Simulation summary

the reaction Ni(PF3)4(g) + SiH4(g) → NiSi(s) + 4 PF3(g) + 2 H2(g) was studied in r2SCAN+rVV10//rev-vdW-DF2 (remark: this method missed its lab check, putting depositions too far uphill), where its free energy change of the reaction at 200 °C, 1 bar of each gas equals -1.58 eV, its free energy change of the reaction at 300 °C, 1 bar of each gas equals -2.15 eV and its free energy change of the reaction at 400 °C, 1 bar of each gas equals -2.72 eV. Within PBEsol on HSE06 geometries, interstitial Si (charge -2; 5.8 Å into the amorphous Si3N4 from the interface; nearest its centre are Si at 0.0 Å, H at 1.4 Å and N at 1.7 Å) in a stack of SiO2 on Si3N4 (remark: atoms' shifts narrowly missed their lab check; one small model of the interface; includes a wider rearrangement of the stack; a bond of the stack has broken) is found to have an initial-state N 1s BE shift due to the defect for the atom with the lower of 2 distinct values 1.7 Å from its center of -1.35 eV, an initial-state contribution to the defect-induced N 1s binding-energy shift ΔEB of an individual atom 1.7 Å from the defect center (algebraically higher of 2 distinct shifts at that distance) of -1.16 eV, a defect-induced initial-state Si 2p core-level shift for one atom 2.3 Å from the defect center of -1.36 eV, a defect-induced initial-state Si 2p core-level shift for one atom 2.9 Å from the defect center of -1.46 eV, an initial-state Si 2p BE shift due to the defect for the atom with the lower of 2 distinct values 3.0 Å from its center of -1.53 eV and an initial-state contribution to the defect-induced Si 2p binding-energy shift ΔEB of an individual atom 3.0 Å from the defect center (algebraically higher of 2 distinct shifts at that distance) of -1.26 eV. The ligand transfer O* + BF3 → O-BF2* + F*, which hands F to a top Si atom (originally bonded to 4 O) on a-SiO₂, 1.4 free OH per square nanometre (1.45 nm^2 surface supercell) was studied in ωB97M-V//r2SCAN+rVV10 (remark: not checked against measurements; one patch of a glass that a learned potential made; the site is in a strained three-membered ring; the surface is metastable, as it has a lower form), where its reactant adsorption energy before reaction (negative means binding) equals -0.52 eV and its reaction energy relative to the separated reactants equals -1.90 eV. The reaction N2H4 → NHNH2* + H* (dissociative adsorption) on bare Cu(111) surface (periodic surface cell, 0.88 nm²) was studied in r2SCAN+rVV10 (remark: not checked against measurements), where its reactant adsorption energy (negative if bound) equals -0.98 eV and its reaction energy from separated reactants to product equals -1.05 eV.